Computed values

Compound	Symmetry	Functional	Lowest optical phonon frequency at Γ (imaginary shown as negative) [cm^-1]
BaFeRhAs₂	I4̄m2	GGA-PBEsol	87.65
CoNbGe₂	P4/nmm	GGA-PBEsol	108.9
Ti₂Ru₃Ga	P3̄m1	GGA-PBEsol	101.6
Ir2In3	P-3m1	MACE-MPA-0 (machine-learned potential)	82.75